Calculated properties

We ran PBEsol on v_Pt⁰ in Pt (27-atom cell) and found that its density of states within about 0.4 eV of the Fermi level is 1.430 states/eV per atom.

When Ag₃In₄Sb (Pm) is calculated with r²SCAN, the density of states within about 0.4 eV of the Fermi level is 0.347 states/eV per atom.

We ran PBE on V substituting for Ta in TaCrMoC3 (P3m1) (under +1% of biaxial strain in the (0001) plane, 25% V) and found that its density of states within about 0.4 eV of the Fermi level is 0.518 states/eV per atom, its spin polarisation near the Fermi level is 11.65 %, its net spin moment of the cell is 6.075 μB and its largest spin moment on one atom is 1.575 μB.

We ran PBE+D3(BJ) on a neutral Se vacancy (next to 3 Mo) in MoVS2Se2 (P3m1) (24-atom cell) and found that its density of states within about 0.4 eV of the Fermi level is 0.368 states/eV per atom, its spin polarisation near the Fermi level is -18.89 %, its net spin moment of the cell is 3.236 μB and its largest spin moment on one atom is 0.737 μB.

When Se_S (next to 3 Co and 1 S) in FeCo₃S₈ (R3̄) (1 in 16) is calculated with PBE, the density of states within about 0.4 eV of the Fermi level is 0.432 states/eV per atom, the spin polarisation near the Fermi level is 58.63 %, the net spin moment of the cell is 5.96 μB and the largest spin moment on one atom is 0.887 μB.

We ran revPBE+SOC on a (112̄0)-oriented surface of nickeline (NiAs) (3.6 Å film) and found that its density of states within about 0.4 eV of the Fermi level is 0.545 states/eV per atom.

We ran rev-vdW-DF2 on ThNi2Ge2 (I4/mmm) (under +0.75% of biaxial strain in the (001) plane (on the ordered crystal's own axes)) and found that its density of states within about 0.4 eV of the Fermi level is 0.647 states/eV per atom.

When TiCo₆Si₆ (P6/mmm) is calculated with rSCAN, the density of states within about 0.4 eV of the Fermi level is 0.536 states/eV per atom.